a-InGaO (In:Ga = 2:1), O atom (bonded to 4 In; 2.80 Å from the defect) at interstitial H (charge +1; as a hydroxyl; nearest metals In at 2.5 Å, In at 2.6 Å, In at 2.7 Å, In at 2.7 Å and Ga at 3.2 Å)
functional: DFT (r2SCAN)
remark: not checked against measurements; a learned potential made the glass; without the cell's charged background, about 0.2 eV higher per unit of positive charge; with the core hole its sign may differ
ΔE_B(O 1s, initial state) with respect to the pristine-film O average: -0.39 eV
O 1s binding energy shift in the initial-state approximation, relative to the same atom without the defect: -0.03 eV